ωB97X-D3(BJ) predicts that the complex of Ti(CH3)Cl2I with AlClI2 formed when Ti(CH3)Cl3 and AlI3 exchange ligands in the gas phase (singlet) has a Al-Cl distance (bond that the reaction forms) of 2.22 Å and a Al-Cl Mayer bond order (bond that the reaction forms) of 0.74.
ωB97X-D3(BJ) gives an intermediate of the gas-phase ligand exchange MoHCl3 + AlH3 → MoH2Cl2 + AlH2Cl (triplet, with both the old and the new bonds) a Al-Cl distance (bond that the reaction forms) of 2.28 Å and a Al-Cl Mayer bond order (bond that the reaction forms) of 0.61.